First-principles data

With PET-OMat-S (machine-learned potential), we obtain for Fe$_{2}$KSe$_{2}$ (I4/mmm) a formation energy of -0.47 eV per atom. With PBEsol, we obtain for MoNbAs3 (C2/m) a formation energy of -0.38 eV per atom. With MS2, we obtain for VRu (Imma) (remark: doubtful: it includes the strain energy of another functional's geometry) a formation energy of -0.26 eV per atom. Calculations on Y3RuTl3Ge2 (P-62m) with optB86b-vdW (remark: doubtful: it includes the strain energy of another functional's geometry) yield a formation energy of -0.44 eV per atom. With PBEsol, we obtain for ordered Mg$_{0.25}$Cd$_{0.5}$Hg$_{0.25}$Se (P3m1) a formation energy of -0.63 eV per atom. With PBEsol, we obtain for CePdSi (P63/mmc) a formation energy of -0.87 eV per atom. With HSE06, we obtain for BeOsSi (I4mm) a formation energy of -0.64 eV per atom. Calculations on Sn$_{3}$S$_{2}$Se$_{4}$ (P3m1) with MACE-MPA-0+D3(BJ) (machine-learned potential) yield a formation energy of -0.45 eV per atom. With r2SCAN, we obtain for ordered Cd$_{0.6}$Zn$_{0.4}$Se$_{0.6}$Te$_{0.4}$ (Cm) a formation energy of -0.68 eV per atom. With PBEsol, we obtain for Mg$_{2}$ScPd$_{9}$ (R-3m) a formation energy of -0.38 eV per atom. Calculations on Hf$_{2}$TiSiC$_{4}$ (P3m1) (P3m1 atomic arrangement with 30% mixed pairs) with LDA (remark: doubtful: it includes the strain energy of another functional's geometry) yield a formation energy of -0.17 eV per atom. Calculations on Sc4As3N (Pm-3m) with HSE06 (remark: doubtful: it includes the strain energy of another functional's geometry) yield a formation energy of -1.36 eV per atom. With r2SCAN, we obtain for BaHfAs2O8 (P-3m1) a formation energy of -2.45 eV per atom. Calculations on Sr2AuSb (Fm-3m) with r2SCAN yield a formation energy of -1.07 eV per atom. Calculations on BiTaO$_{4}$ (I4$_{1}$/amd) with HSE06 (remark: doubtful: it includes the strain energy of another functional's geometry) yield a formation energy of -2.13 eV per atom. With MS2, we obtain for Ir2Te (P63/mmc) (remark: doubtful: it includes the strain energy of another functional's geometry) a formation energy of 0.33 eV per atom. Calculations on InAl$_{5}$N$_{5}$Sb (P3m1) with mBEEF (remark: doubtful: it includes the strain energy of another functional's geometry) yield a formation energy of -1.26 eV per atom. Calculations on Ti$_{3}$Co$_{2}$Cu (P4/mmm) with HSE06 yield a formation energy of -0.03 eV per atom. With r2SCAN, we obtain for MoVS$_{2}$Se$_{2}$ (P-6m2) (remark: doubtful: it includes the strain energy of another functional's geometry) a formation energy of -0.89 eV per atom. With SevenNet-l3i5 (machine-learned potential), we obtain for NdZnAl (P-62m) a formation energy of -0.44 eV per atom. Calculations on ordered LiTaSe$_{0.5}$S$_{1.5}$ (P3m1) with RPA@r2SCAN (remark: doubtful: it includes the strain energy of another functional's geometry) yield a formation energy of -1.43 eV per atom. With r2SCAN, we obtain for ZnSiP$_{2}$ (Aem2) a formation energy of -0.36 eV per atom. In the lab, ZnSiP2 (I-42d) shows a formation enthalpy of -123.9 kJ/mol. With PBEsol, we obtain for SrIn$_{3}$ (Pm-3m) a formation energy of -0.33 eV per atom. Calculations on Rb$_{2}$GeCl$_{4}$ (C2/m) with PET-OMat-S (machine-learned potential) yield a formation energy of -1.61 eV per atom. With OFR2, we obtain for Co$_{2}$MnAl$_{4}$ (I4mm) (remark: not the ground state; doubtful: it includes the strain energy of another functional's geometry) a formation energy of -0.23 eV per atom. Calculations on Ir$_{8}$Ag (I4/mmm) with SevenNet-0 (machine-learned potential) (remark: doubtful: it relaxed to a cell whose proportions differ from the given one's by over 8%) yield a formation energy of 0.18 eV per atom. With LDA, we obtain for Co$_{2}$PtPdNi$_{4}$ (Pmm2) (remark: doubtful: it includes the strain energy of another functional's geometry) a formation energy of 0.06 eV per atom. Calculations on Mn$_{2}$Pd$_{5}$Si (Pbam) with vdW-DF2 (remark: not the ground state; doubtful: it includes the strain energy of another functional's geometry) yield a formation energy of -0.21 eV per atom. With PET-OMat-S (machine-learned potential), we obtain for monoclinic CsZn₂I₅ (C2) a formation energy of -0.99 eV per atom. With SOGGA, we obtain for Ca$_{2}$HfNbSe$_{6}$ (P4/mmm) (remark: doubtful: it includes the strain energy of another functional's geometry) a formation energy of -1.01 eV per atom. Calculations on Rb$_{2}$BaCd$_{2}$S$_{4}$ (C2/m) with PET-MAD-S 1.6 (machine-learned potential) yield a formation energy of -1.40 eV per atom. Calculations on CoAu$_{2}$In (Pmmm) with PBEsol yield a formation energy of 0.04 eV per atom.